Computed values

With r²SCAN+rVV10, with faces that a learned potential relaxed and DFT didn't, we obtain for Ti5Cu3 in P4/mmm, no. 123 an E_f (5 nm NP, from slabs relaxed by MLIP, not DFT) of 0.161 eV/atom.
Calculations on Al7ZrTa16O48 in Fmmm, no. 69 with r2SCAN yield a cell volume per atom of 10.9 Å^3/atom.
With r2SCAN, we obtain for the (001) surface of CoHf2N2 in I4/mmm a surface energy per unit area of 1.52 J/m^2.
With HSE06, we obtain for Ag2InGaO4 in P-3m1 a formation energy of -1.13 eV/atom.
With r²SCAN+D4, we obtain for ordered GeTe0.5S0.5 in Pmc21, no. 26 a mass per unit volume of 5.03 g/cm³ and a signed distance to the hull of all other phases (positive above) of 73 meV atom⁻¹.
With r²SCAN+rVV10, we obtain for the (100) facet of Ti5Bi in P21/m, no. 11 a work function φ of 3.93 eV.
Calculations on AgSn3Se4 in Cmmm, no. 65 with r²SCAN+rVV10 yield a mass per unit volume of 6.55 g/cm³, a signed distance to the hull of all other phases (positive above) of 37 meV atom⁻¹, a cohesive energy of 3.43 eV/atom and a N(EF) of 0.41 per eV per atom.
With HSE06 with spin-orbit coupling, we obtain for β-HgS in F-43m, no. 216 a HSE06 k-linear spin-splitting coefficient at the CBM of 0.00 eV Å, a Rashba contribution to the spin texture at the conduction band edge (HSE06) of 0.00 %, a valley splitting at the valence band maximum (HSE06) of 0.000 meV and an offset of the smallest direct gap above the band gap from the HSE06 hybrid functional with spin-orbit interaction of 0.00 eV.
With r2SCAN, we obtain for Na2ZrSiO5 in P21/c, no. 14 a formation energy of -2.96 eV/atom.
Calculations on the (112) surface of NbFeP in Pnma (no spin) with r2SCAN yield a surface energy per unit area of 2.42 J/m^2.
Calculations on α-quartz-type GaAsO4 in P3121 with r2SCAN (remark: no self-trapped carrier was found) yield an energy gain on self-trapping of an excess electron of 0.00 eV.
With r2SCAN, we obtain for CoIn7Ga8Al16O48 in C2, no. 5 a G of 65 GPa and a Young's modulus of 165 GPa.